Simulation summary

Calculations on interstitial O near the interface of SiO2 on the polar faces of 4H-SiC (4.9 Å into the 4H-SiC from interface 2, the C face, (000-1), of 4H-SiC against SiO2, bonded to 1 C + 2 Si at charge +2, bonded to 3 Si at charge -2) with HISS (remark: one site in one model; one charge is only metastable; the same calculation in HSE06 missed its lab check) yield a +2/+1 CTL referenced to the 4H-SiC VBM of -0.25 eV and a 0/-1 CTL referenced to the 4H-SiC VBM of 3.90 eV.